Calculated properties

| formula | case | functional | remark | oxygen K-edge XAS onset (0.25 Mb cross-section threshold) [eV] | center of gravity of the O K-edge absorption from 528 to 548 eV [eV] | oxygen K-edge absorption peak energy (1st of 3 peaks) [eV] | E_peak (O K-edge XAS, 2nd of 3 peaks) [eV] | O K-edge absorption peak energy (3rd of 3 peaks) [eV] |
|---|---|---|---|---|---|---|---|---|
| InGaZnO4 quenched into the amorphous state at 270 K ps⁻¹ | O atom (neighbours Zn at 1.89 Å (which has 4 O), Zn at 2.00 Å (4 O), Zn at 2.02 Å (4 O), In at 2.23 Å (6 O)), defect-free, quenched sample 1, 1 eV broadening, energy scale calibrated to ZnO's measured peak | r2SCAN with a full core hole | such values missed their lab check; a learned potential made the glass | 532.19 | 538.45 | 535.2 | 538.8 | 546.5 |